An O atom (bonded to 3 In; 2.74 Å from the defect) at interstitial H (charge -1; as H on metal; nearest metals In at 1.8 Å, In at 1.9 Å, Zn at 2.8 Å, Zn at 3.0 Å and Zn at 3.3 Å) in InGaZnO4 (amorphous, low density, 5.24 g/cm³) was studied in LAK on r2SCAN geometries (remark: such values missed their lab check; a learned potential made the glass; usually not the lowest form at this charge; includes a lasting rearrangement of the glass), where its quadrupole coupling C_Q of ¹⁷O equals 4.45 MHz.